First-principles data

Ti2Ta3HgF2 (Cm) by r2SCAN+rVV10 => ρ$_{calc}$ 11.55 g/cm3, atomization energy per atom 5.81 eV atom⁻¹, density of states at the Fermi energy 0.507 per eV per atom
CsZrBr3 (P-6m2) by r2SCAN+rVV10 => atomic volume 32.4 Å3/atom
CsNaTe2 (P63/mmc) by r2SCAN+rVV10 => ρ$_{calc}$ 3.91 g/cm3, decomposition energy (negative if stable) 105 meV atom⁻¹, atomization energy per atom 2.61 eV atom⁻¹
IrFeGeAs (P2$_1$/m, #11) by r²SCAN => atomic volume 14.8 Å3/atom
HfCsF$_5$ (Pnma, #62) by r²SCAN => net magnetic moment μ 0.00 μB/atom
Ti$_3$OS (Cmcm, #63) by GGA-PBE => atomic volume 12.5 Å3/atom
Cr$_2$CuTeSe$_2$Cl (P4$_1$, #76) by r²SCAN => ρ$_{calc}$ 5.38 g/cm3, decomposition energy (negative if stable) 42 meV atom⁻¹, atomization energy per atom 3.52 eV atom⁻¹
Mn$_2$AgSe$_3$ (Cmc2$_1$, #36) by r2SCAN+rVV10 => formation energy from the elements -0.58 eV atom⁻¹
IrTlCl$_6$ (F-43m, #216) by r²SCAN => highest magnetic moment on any atom 0.87 Bohr magnetons, magnetic polarization J 0.10 T, Fermi-level spin polarization magnitude 100 %, E(lowest non-FM order) − E(FM) 7 meV per magnetic atom
Sn$_2$Ni$_6$Y (P6mm, #183) by r²SCAN => highest magnetic moment on any atom 0.15 Bohr magnetons, magnetic polarization J 0.06 T, Fermi-level spin polarization magnitude 1 %, E(lowest non-FM order) − E(FM) 1 meV per magnetic atom
Fe$_3$Mn$_5$Cs$_4$As$_8$ (C222, #21) by r²SCAN => atomic volume 25.8 Å3/atom
TaYbO (P4/nmm, #129) by GGA-PBE => atomic volume 15.5 Å3/atom
CdYCsTe$_3$ (Cmcm, #63) by r2SCAN+rVV10 => formation energy from the elements -1.31 eV atom⁻¹
Al$_3$Li$_3$Se$_4$S$_2$ (Pna2$_1$, #33) by r2SCANh => formation energy from the elements -1.37 eV atom⁻¹
In$_7$MgCaSr (Pmm2, #25) by r²SCAN => net magnetic moment μ 0.00 μB/atom
LaAgAu (Imm2) by r²SCAN => ρ$_{calc}$ 10.15 g/cm3, atomization energy per atom 4.03 eV atom⁻¹, density of states at the Fermi energy 0.76 per eV per atom